First-principles data

| Crystal | System | Functional | Remark | ε(+1/0) − E_VBM, In0.5Ga0.5As [eV] |
|---|---|---|---|---|
| interstitial H near the interface of Al2O3 on As-terminated In0.5Ga0.5As(001) | 1.6 Å into the In0.5Ga0.5As from interface 2, the lower As-terminated (001) face of In0.5Ga0.5As against Al2O3, bonded to 1 As at charge +1, bonded to 1 As at charge -1 | HISS | one site in one model; a metastable level in HSE06; the same calculation in HSE06 missed its lab check | 0.75 |